1. SnNa2TeO6 in No. 146: DFT-PBEsol formation enthalpy -1.6 eV per atom